Calculated properties

According to r²SCAN, Ti₅Ga (Cmmm, orthorhombic) ([001] axis strained uniaxially by +3%) (remark: without LO-TO splitting) has an ω_max(Γ) of 262 cm^-1.
At the SevenNet-0 (machine-learned potential) level, Ba3Sc2Cu2O5Se2 (I4/mmm) (remark: doubtful: the cell is unstable against strain in DFT) shows a G_H of 33.81 GPa, a Young's modulus (Voigt–Reuss–Hill average) of 87.78 GPa, an elastic stiffness constant C11 of 134.5 GPa, an elastic stiffness constant C12 of 81.89 GPa, an elastic stiffness constant C13 of 49.25 GPa and an elastic stiffness constant C33 of 74.04 GPa.
At the PET-OMat-S (machine-learned potential) level, monoclinic copper germanium sulphide (Cc, monoclinic) (under biaxial strain of -0.75% in the (001) plane) shows a wavenumber of the lowest-lying optical phonon at the Brillouin zone centre (negative if imaginary) of 59.10 cm^-1.
According to r²SCAN, BaSr₂Ga₄O₉ (R32, rhombohedral) (remark: doubtful) has a formation energy of -2.4 eV per atom.
At the HSE06 level, CoNi₃Mn₄ (Im-3m, cubic) shows a calculated energy gap of 0.0 eV.
At the PBEsol+DMFT level, Pt₂Pd₃ (I4/mmm, tetragonal) (under biaxial strain of +0.5% in the (110) plane) shows a largest paramagnetic-state d-shell local moment at long times of 0.103 μ_B, a maximum instantaneous local moment of a d shell of 0.784 μ_B and a QP mass enhancement of 1.093.
According to GFN1-xTB (tight binding), CSi₃ (P-3m1, trigonal) has an average volume per atom of 16 A^3/atom.
At the r²SCAN level, MnCoNiIn (F-43m, cubic) shows a magnetic moment of 1.3 μ_B/atom.